First-principles data

Compound & Symmetry & Case & Method & N(E) within ~0.4 eV of E$_{F}$ [states/eV per atom] \\
\hline
PbSiCSn & P3m1 & at 8 GPa & rev-vdW-DF2 & 0.335 \\
GePd$_{6}$Si$_{5}$ & Pmm2 & using the Ni$_{6}$GeSi$_{5}$ cell parameters & AM05 & 0.207 \\